Within HSE06, huntite-type yttrium gallium borate is found to have a computed smallest direct gap of 7.02 eV, a computed E_g^SOC of 6.73 eV, a crystallographic density D_x of 4.62 g/cc and a decomposition energy ΔE_d (compound minus competing phases) of 4 meV/atom.